Simulation summary

In the lab, SnCa2S4 (orthorhombic, Pnma) shows a density of 2.9256 g/cm³ (calculated from X-ray cell). r2SCAN+rVV10 predicts that SnCa$_{2}$S$_{4}$ (Cm, No. 8) has a D$_{calc}$ of 3.24 g/cm^3, an energy relative to the most stable decomposition products of 215 meV per atom and a cohesive energy of the solid of 4.31 eV/atom.
r2SCAN+rVV10 gives Mg$_{3}$LaAs$_{3}$ (P6$_{3}$mc, No. 186) a D$_{calc}$ of 4.10 g/cm^3 and a cohesive energy of the solid of 3.76 eV/atom.
r2SCAN+rVV10 predicts that GaCuP (Pmm2, No. 25) (no spin) has a D$_{calc}$ of 5.33 g/cm^3, a cohesive energy of the solid of 3.88 eV/atom and an electronic DOS g(E$_{F}$) of 0.117 per eV per atom.
Measurements on MgGeO3 (ilmenite, R-3) find a density of 4.97 g/cm³. DFT (r2SCAN) gives orthorhombic perovskite MgGeO$_{3}$ a D$_{calc}$ of 4.99 g/cm^3, an energy relative to the most stable decomposition products of 185 meV per atom and a cohesive energy of the solid of 4.99 eV/atom.
DFT (r2SCAN) gives Sn$_{6}$IrRu (C2/m, No. 12) a D$_{calc}$ of 9.52 g/cm^3, an energy relative to the most stable decomposition products of 74 meV per atom, a cohesive energy of the solid of 4.24 eV/atom and an electronic DOS g(E$_{F}$) of 0.39 per eV per atom.
r2SCAN+U gives TiGeMoO$_{6}$ (P$\bar{4}$2$_{1}$m, No. 113) a D$_{calc}$ of 5.50 g/cm^3, an energy relative to the most stable decomposition products of 28 meV per atom and an electronic DOS g(E$_{F}$) of 0.02 per eV per atom.
r2SCAN+U gives InNiLa$_{2}$O$_{6}$ (P2$_{1}$/m, No. 11) a D$_{calc}$ of 7.09 g/cm^3 and an energy relative to the most stable decomposition products of 64 meV per atom.
DFT (r2SCAN) gives HgMn$_{4}$ (I4/m, No. 87) a D$_{calc}$ of 8.65 g/cm^3, an energy relative to the most stable decomposition products of 38 meV per atom, a cohesive energy of the solid of 2.64 eV/atom and an electronic DOS g(E$_{F}$) of 0.54 per eV per atom.
DFT (r2SCAN) gives CuPdNi (I4mm, No. 107) a D$_{calc}$ of 10.18 g/cm^3, an energy relative to the most stable decomposition products of 110 meV per atom and a cohesive energy of the solid of 4.19 eV/atom.
DFT (r2SCAN) predicts that Ga$_{2}$Ge$_{3}$N$_{4}$ (P2$_{1}$, No. 4) has a D$_{calc}$ of 5.56 g/cm^3, an energy relative to the most stable decomposition products of 84 meV per atom and a cohesive energy of the solid of 4.32 eV/atom.
r2SCAN+U predicts that VCrAgO$_{4}$ (Pmmn, No. 59) has a D$_{calc}$ of 5.10 g/cm^3 and an energy relative to the most stable decomposition products of 136 meV per atom.
DFT (r2SCAN) gives In$_{9}$B (P$\bar{1}$, No. 2) a D$_{calc}$ of 6.92 g/cm^3, a cohesive energy of the solid of 2.73 eV/atom and an electronic DOS g(E$_{F}$) of 0.41 per eV per atom.
r2SCAN+U gives Mo$_{6}$In$_{5}$Fe$_{4}$NaO$_{32}$ (P1, No. 1) a D$_{calc}$ of 5.63 g/cm^3, an energy relative to the most stable decomposition products of 83 meV per atom and an electronic DOS g(E$_{F}$) of 0.03 per eV per atom.
r2SCAN+rVV10 predicts that CuMoS2 (Pc) has a D$_{calc}$ of 5.64 g/cm^3, an energy relative to the most stable decomposition products of 183 meV per atom, a cohesive energy of the solid of 4.63 eV/atom and an electronic DOS g(E$_{F}$) of 0.26 per eV per atom.
optB86b-vdW predicts that InAcTeSe (I$\bar{4}$m2, No. 119) has a D$_{calc}$ of 6.44 g/cm^3.
r2SCAN+U predicts that NiZnSrO$_{3}$ (Cmcm, No. 63) has a D$_{calc}$ of 5.82 g/cm^3 and an energy relative to the most stable decomposition products of 163 meV per atom.
r2SCAN+rVV10 gives TeSO (P-1) a D$_{calc}$ of 4.32 g/cm^3, an energy relative to the most stable decomposition products of 85 meV per atom and a cohesive energy of the solid of 3.33 eV/atom.
r2SCAN+D4 predicts that Bi$_{4}$As$_{2}$Te$_{3}$ (P$\bar{3}$m1, No. 164) has a D$_{calc}$ of 8.05 g/cm^3 and an energy relative to the most stable decomposition products of 28 meV per atom.
DFT (r2SCAN) predicts that Sn$_{2}$Rb$_{2}$O$_{3}$ (R$\bar{3}$m, No. 166) has a D$_{calc}$ of 4.65 g/cm^3, an energy relative to the most stable decomposition products of -62 meV per atom and a cohesive energy of the solid of 3.93 eV/atom.
r2SCAN+U predicts that HfNi$_{2}$BaO$_{6}$ (Cm, No. 8) has a D$_{calc}$ of 7.23 g/cm^3 and an energy relative to the most stable decomposition products of 54 meV per atom.
r2SCAN+U predicts that LaMo2O6 (P21) has a D$_{calc}$ of 5.64 g/cm^3 and an energy relative to the most stable decomposition products of 71 meV per atom.
r2SCAN+rVV10 predicts that Bi$_{2}$GeSe$_{5}$ (Pm, No. 6) has a D$_{calc}$ of 6.41 g/cm^3, an energy relative to the most stable decomposition products of 50 meV per atom and a cohesive energy of the solid of 3.17 eV/atom.
DFT (r2SCAN) predicts that Sc$_{6}$Ge (Amm2, No. 38) has a D$_{calc}$ of 3.45 g/cm^3, an energy relative to the most stable decomposition products of 238 meV per atom, a cohesive energy of the solid of 4.12 eV/atom and an electronic DOS g(E$_{F}$) of 1.17 per eV per atom.
r2SCAN+U predicts that VLiPO$_{4}$ (Pnma, No. 62) has a D$_{calc}$ of 3.48 g/cm^3 and an energy relative to the most stable decomposition products of 14 meV per atom.